Simulation summary

1. V8Au (I4/mmm, No. 139), (110) slab, 12.5 Å film: vdW-DF3-opt1 DOS within ~0.2 eV of EF 1.399 states/eV per atom
2. Sc4Te3SeCl4 (Fmm2, No. 42): r2SCAN+D3(BJ) E_form -1.9 eV per atom
3. ordered In0.6Ga0.4As (C2, No. 5), (100) slab, 14.0 Å film: r2SCAN+D3(BJ) surface energy γ 1.1 J/m2
4. CaNi2P4 (Fddd, No. 70): r²SCAN unit cell dimension a 5.133 Å, unit-cell edge length b 9.252 Å, lattice parameter c 19.02 Å, theoretical density 4.138 g/cm^3, average distance from each atom to its closest neighbor 2.312 Å, minimum atomic pair distance r_min 2.188 Å